Calculated properties

DFT (r2SCAN) predicts that NbTiSb (I4mm, #107) has a Debye temperature from elastic constants of 405.4 K.

hybrid DFT (HSE06) predicts that CaSiOSe2 (P212121) has a Debye temperature from elastic constants of 295.6 K.

DFT (r2SCAN) predicts that Ag₅Eu₄Sr (P4/mmm, #123) has a Debye temperature from elastic constants of 168.2 K.

DFT (PBEsol) gives NbCs₃O₄ (I-42m, #121) a Debye temperature from elastic constants of 144.7 K.

DFT (PBEsol) gives hafnium titanate (Cmmm, #65) a Debye temperature from elastic constants of 581.2 K.

DFT (r2SCAN) predicts that SnNa₂MgSe₄ (I-4, #82) has a Debye temperature from elastic constants of 155.4 K.

DFT (r2SCAN) gives NiCr₅Nb₆ (Immm, #71) (at the lattice parameters of Nb₆Mo₅Ni) a Debye temperature from elastic constants of 304.6 K.

DFT (PBEsol) gives TiLi₄S₄ (I-42m, #121) a Debye temperature from elastic constants of 328.4 K.

Stillinger-Weber (force field) predicts that Zn₂HgCd₂Te₅ (R3m, #160) (ordered R3m structure with 30% unlike-atom pairs) has a Debye temperature from elastic constants of 183.1 K.

DFT (r2SCAN) gives ZrTaTi6 (Amm2) a Debye temperature from elastic constants of 301.8 K.

DFT (PBEsol) gives SnRhSc (Pnma, #62) a Debye temperature from elastic constants of 274.3 K.

DFT (PBEsol) gives La4In5Se13 (Pbam) a Debye temperature from elastic constants of 214.2 K.